When an O atom (bonded to 3 In and 1 Zn; 2.88 Å from the defect) at an O vacancy (charge +2; the missing O was bonded to 2 In and 2 Zn; nearest metals Zn at 2.4 Å, In at 2.6 Å, Zn at 2.6 Å, In at 2.7 Å and In at 3.3 Å) in amorphous 5:1:3 indium-gallium-zinc oxide is calculated with r2SCAN meta-GGA (remark: such values missed their lab check; a learned potential made the glass; includes a lasting rearrangement of the glass), the ¹⁷O QCC (C_Q) is -2.27 MHz and the EFG asymmetry parameter η is 0.68.
We ran r2SCAN with a full core hole on an O atom (neighbours Ga at 1.86 Å (which has 4 O), Zn at 2.02 Å (4 O), Zn at 2.04 Å (4 O), In at 2.20 Å (5 O)) in amorphous In-Ga-Zn oxide (In:Ga:Zn = 2:1:3) (defect-free, quenched sample 2, 1 eV broadening, energy scale calibrated to ZnO's measured peak) (remark: such values missed their lab check; a learned potential made the glass) and found that its E_onset (O K-edge, σ = 0.25 Mb) is 532.64 eV, its centre of gravity of the oxygen K-edge X-ray absorption spectrum over 528–548 eV is 538.39 eV, its 1st peak energy in O K-XANES (of 3 peaks) is 534.9 eV, its O K-edge XAS peak position (peak 2 of 3) is 537.7 eV and its energy of the 3rd of 3 peaks in the O K-edge XAS spectrum is 546.2 eV.
We ran ωB97M-V/SMD//B3LYP-D4 on cleavage of Hf–O in Hf(OH)3–OTi(OH)3 by HF and H3O⁺ (aq.), doped or mixed HfO2 cluster model (extra explicit H2O: 3, etchant: 1 mol/L, preassociated, pathway: metal binds incoming ligand first) (remark: this method missed its lab check; includes the metal's uptake of water; the metal may hold too few waters; forms with a further bridge, which can be much lower, were left out) and found that its ΔE_elec (separated reactants → Int2, bond intact, new metal-bound group other than H2O) is -221.5 kJ mol⁻¹ and its electronic energy of the third saddle point (Hf-O breaking) relative to the separated-reactant limit is -164.9 kJ mol⁻¹.
We ran PBEsol ΔSCF on HSE06 geometries on an O atom (bonded to 1 Si at 1.64 Å and 2 Hf at 2.26 to 2.39 Å; 3.0 Å from the defect's centre; 1.4 Å into the amorphous HfO2 from the interface) at an O vacancy with added F (charge +1; 0.5 Å into the amorphous HfO2 from the interface) in a stack of HfO2 on Si(001) (remark: atoms' shifts narrowly missed their lab check; one small model of the interface) and found that its ΔBE(O 1s) vs. the interior mean of defect-free amorphous HfO2 is 0.51 eV, its O 1s binding energy shift due to initial-state effects, relative to the line averaged over the interior of the amorphous HfO2 before the defect is introduced is 0.60 eV and its core-hole screening part of the oxygen 1s XPS peak shift from the mean position inside the defect-free amorphous HfO2 layer is -0.09 eV.
We ran r2SCAN+rVV10 on antipolar orthorhombic (Pbca) Hf0.5Zr0.5O2 with Ce on 12.5% of the cation sites (clamped to the polar phase's (111) plane at -2% biaxial strain, in its own lowest orientation, one quasi-random Hf14Zr14Ce4O64 cell) and found that its effective CN of O is 3.4 and its mean interatomic distance from O to its bonded neighbors is 2.143 Å.
When the aqueous oxidation of the Ge-Se bond of GeH2(OH)-SeGeH3 (a cluster model of GeSe) by H2O2 (3 further explicit waters, etchant at 1 mol/L, multistep oxidation) is calculated with ωB97M-V/C-PCM//B3LYP-D4 (remark: this method missed its lab check; the change with temperature is unreliable; B3LYP-D4 and ωB97M-V disagree, so the saddle may be misplaced; probably too high, as this functional overestimates saddles with a long O-O bond), the log10 of the Eyring rate constant per bond (s⁻¹) at 80 °C and 1 M etchant is -9.7.
When interstitial H in amorphous InGaZnO4 of low density (5.53 g/cm³) (168-atom sample no. 2, Fermi level at the conduction band minimum, against ½H2) is calculated with HSE06 hybrid DFT (remark: a learned potential made the glass; the activation energy is too high, to judge by measurements), the E_f + E_m (lowest formation energy, long-range migration barrier), q = +1 is 0.36 eV.
When Si on Ba's site in rhombohedral BaTiO3 (R3m) is calculated with DD-RSH-CAM, the q_max (stable charge states) is 2 e and the q_min (lowest stable charge state) is -1 e.
When Pt migration by the vacancy mechanism in Nb2N (P-31m) (on Nb's site, paired with a vacancy of Nb) is calculated with r2SCAN meta-GGA (remark: not checked against measurements), the solute–vacancy binding energy (positive = attractive) is 0.28 eV.
We ran r2SCAN on HSE06 geometries on a N interstitial in zincite (ZnO) (charge 0, spin 1/2, about Cs symmetry, nucleus: Zn with 1 N at 1.93 Å and 3 O at 1.96 to 1.97 Å, 1.93 Å from the atom with the most spin) (remark: the isotropic part lacks core polarization) and found that its ⁶⁷Zn isotropic hyperfine interaction A_iso is -29.3 MHz and its axial hyperfine parameter b(⁶⁷Zn) (where A∥ = a + 2b) is -1.41 MHz.
We ran r2SCAN meta-GGA on a Ga atom occupying an Al lattice site next to a Ca atom occupying an Al lattice site in corundum (Al2O3) (charge -1, atom: O with 2 Al at 1.80 to 1.90 Å, 1 Ga at 1.88 Å and 1 Ca at 2.28 Å, 1.9 Å from the defect) and found that its QTAIM atomic charge of O in the ground state is -1.53 e and its Δq_Bader(O) relative to the pristine bulk is 0.15 e.
We ran r2SCAN meta-GGA on a free-standing wire, 0.81 nm across and running along [100], of IrSi (Pnma, no. 62) (wire stoichiometry Ir10Si10, 20 atoms in the 1D unit cell, temperature 300 K, axial current flow) (remark: not checked against measurements; partly reconstructed from the ideal cut) and found that its ballistic conductance at E − E_F = -0.2 eV is 1.26 G₀, its ballistic conductance at E − E_F = -0.1 eV is 1.53 G₀, its ballistic conductance at E − E_F = +0.1 eV is 1.31 G₀ and its ballistic conductance at E − E_F = +0.2 eV is 1.04 G₀.
We ran PBEsol on r2SCAN+rVV10 geometries on a free-standing (001) film of 2 cation layers cut from polar orthorhombic (Pca21) HfO2 (polar axis c, 1×2 cell, with 1 × (O²⁻ added on the positive face and O²⁻ taken off on the negative face) per 52 Å² cell, faces named by its polarization as cut) (remark: not checked against measurements; the film left that phase as it relaxed, and what it became depends on the search; rough, as the bare film leaves this phase) and found that its (E − E_bare)/N for N charge pairs placed on the film's surfaces is -1.033 eV.
We ran r2SCAN+rVV10//rev-vdW-DF2 on the reaction Rh(CH2CHCH2)3* + O* → Rh(CH2CHCH2)2* + CH2CHCH2O* on Rh(111) (remark: this method puts whole depositions too far uphill; the slab's lower magnetic state isn't used) and found that its reaction energy E_rxn, non-interacting separate adsorbates is -1.41 eV.
When the H3PO4-aided attack of water that breaks the Ge–Ge bond of the Ge cluster model Ge(OH)3-GeH3 in the aqueous phase (3 extra explicit H2O, [etchant] = 1 M, associative pathway) is calculated with ωB97M-V/SMD//B3LYP-D4 (remark: this method missed its lab check), the relative Gibbs energy of the pre-reactive complex (25 °C, separated reactants as zero) is 22.4 kJ mol⁻¹, the ΔG of the first intermediate (adduct) vs. separated reactants at 25 °C is 47.2 kJ mol⁻¹, the ΔG(separated reactants → TS2) for Ge–O bond formation with transfer of H at 25 °C is 100.0 kJ mol⁻¹, the Gibbs free energy change from the separated reactants to the second intermediate, an adduct, at 25 °C is 95.8 kJ mol⁻¹, the ΔG(TS3, Ge–O cleavage) vs. separated reactants at 25 °C is 117.7 kJ mol⁻¹ and the Gibbs free energy of the third intermediate (adduct) relative to the separated reactants at 25 °C is 53.8 kJ mol⁻¹.
When the 14 Zn atoms in amorphous 3:1:1 indium-gallium-zinc oxide (pristine, quenched model 8) is calculated with r2SCAN meta-GGA (remark: not checked against measurements; a learned potential made the glass), the initial-state ΔBE(Zn 1s), avg. of the 9 atoms bonded to 4 O vs. avg. of all Zn is 0.01 eV and the initial-state ΔBE(Zn 1s), avg. of the 3 atoms bonded to 5 O vs. avg. of all Zn is -0.27 eV.
When an O vacancy near the interface of amorphous SiO2 on β-Ga2O3(-201) (5.1 Å into the amorphous SiO2 from interface 1, total charge 0, reaction: Si-Si + H2 → Si-H + H-Si) is calculated with HISS + transition-state theory with a kT/h prefactor (remark: one path at one site in one model; not checked against measurements), the base-10 logarithm of the reverse rate constant (s⁻¹) including zero-point energy at 125 °C is -22.2 and the base-10 logarithm of the reverse rate constant (s⁻¹) including zero-point energy at 400 °C is -7.6.
When an O atom (bonded to 4 Zn; 3.02 Å from the defect) at two interstitial H from a split H2 (charge 0; as one H on metal and a hydroxyl; the metals nearest to either H are Zn at 1.7 Å, Zn at 1.7 Å, Zn at 2.3 Å, Zn at 2.4 Å and Zn at 2.6 Å) in non-crystalline In-Zn oxide of metal composition In:Zn = 1:5 is calculated with HSE06 on r2SCAN geometries (remark: such values missed their lab check; a learned potential made the glass), the ¹⁷O QCC (C_Q) is 2.96 MHz.
We ran RPBE//rev-vdW-DF2 on the reaction HCOOH* → HCOO* + H* on Mo(321) precovered with 7.2 Cl per nm² (1.11 nm² cell) (remark: the top lies below the separated reactants or products) and found that its activation energy of the reverse reaction from the separately adsorbed products is 0.88 eV and its transition-state energy relative to that on the clean surface, both referenced to the gas phase is 0.32 eV.
When the band of the Hf-Cl stretch of Cl bonded to Hf (one mode per cell) at the reacting site after the step O-HfCl3* + NH3 → O-HfCl2(NH2)* + HCl (earlier: HfCl4 binds at O-H and loses Cl as HCl) on α-cristobalite SiO2(101) with 4.9 single silanols per nm² (1.6 nm² cell) is calculated with GGA-PBEsol (remark: not checked against measurements; another conformer than in r2SCAN+rVV10; the product may have lower forms; less sure, as it couples to atoms that were held; rough, from few k-points), the integrated IR absorption intensity per cell, summed over both in-plane polarisations is 22 km/mol.
When a B interstitial in Mo3Al (Pm-3n, no. 223) (in equilibrium with B2H6 and H2 at 1 bar each, compound phases excluded) is calculated with r2SCAN+rVV10 on rescaled r2SCAN geometries (remark: not checked against measurements), the log₁₀ solubility of B (B/host atomic ratio) at 100 °C is -26.4, the log₁₀ solubility of B (B/host atomic ratio) at 400 °C is -12.1 and the log₁₀ solubility of B (B/host atomic ratio) at 800 °C is -5.3.
We ran PBEsol on rescaled r2SCAN geometries on interstitial C in TiAlN2 (I41/amd) (C takes a site of N and pushes that atom out, under 1 bar each of CH4 and H2, if no compound forms) (remark: not checked against measurements) and found that its log10 of the carbon solubility (atoms per host atom) at 100 °C is -73.5, its log10 of the carbon solubility (atoms per host atom) at 400 °C is -38.5 and its log10 of the carbon solubility (atoms per host atom) at 800 °C is -22.0.
When initially bare Ru(10-10), after adsorbing 17.4 H per nm² (0.92 nm² cell) is calculated with r2SCAN+rVV10 (remark: r2SCAN+rVV10's magnetism here may be an artefact), the q_Ru from Bader analysis before modification, averaged over surface Ru that will bond to 2 added H is -0.03 e, the final-state mean Bader charge of surface ruthenium bonded to 2 added H is 0.15 e, the mean Ru–Ru back-bond length before modification, for back bonds that stay intact, surface Ru bonded to 2 of the added H is 2.642 Å and the mean bond distance from surface Ru carrying 2 added H to its back-bonded Ru neighbours, intact bonds, after modification is 2.647 Å.
When a Li interstitial next to a substitutional Zn dopant in diamond cubic Si (charge 0, spin 1/2, about C1 symmetry, nucleus: Si with 4 Si at 2.36 to 2.37 Å, 3.82 Å from the atom with the most spin) is calculated with HSE06 hybrid DFT (remark: probably depends on the cell's size; the isotropic part lacks core polarization), the isotropic HFCC of ²⁹Si is -10.5 MHz and the anisotropic ²⁹Si hyperfine constant b (A∥ = a + 2b) is -4.92 MHz.